Computed values

Ti<sub>2</sub>MnNiGeSi (Pmn2<sub>1</sub>) by r²SCAN+rVV10 => maximum atomic magnetic moment μ<sub>max</sub> 2.91 μB, spontaneous magnetization 0.00 T, absolute DOS spin polarization at E<sub>F</sub> 0.00 %, E(lowest non-FM order) − E(FM) -41 meV per magnetic atom